At the r²SCAN level, Zr4Pd4SnGeSi2 (space group #6) shows a hole effective mass m_h* harmonically averaged over directions of 0.519 m0.